First-principles data

We ran r2SCAN+rVV10 on K3InCl6 in #14 and found that its formation energy is -2.02 eV/atom.
We ran r2SCAN with spin–orbit coupling on RbK3O(NO2)2 in #71 and found that its valence spin splitting is 0.00 meV, its valence spin splitting coefficient α is 0.00 eV Å, its conduction spin splitting is 0.00 meV and its conduction spin splitting coefficient α is 0.00 eV Å.